First-principles data

PBEsol gives substitutional Al on the Ga site (site 2 of 2) in Sc9Ga3O2 [P-3m1] (1 in 6) a substitution energy E_sub of 0.38 eV.
PBEsol gives substitutional Al on the Zn site in Mg3AuZn2 [P4/mmm] (1 in 8) a substitution energy E_sub of 0.21 eV.
HSE06 predicts that substitutional Cr on the vanadium site (site 1 of 3) in V5Ni [C2/m] (1 in 20) has a substitution energy E_sub of 1.40 eV.
r2SCAN+rVV10 gives substitutional C on the N site (site 1 of 2) in Mn2N [P-31m] (1 in 9) a substitution energy E_sub of 0.79 eV.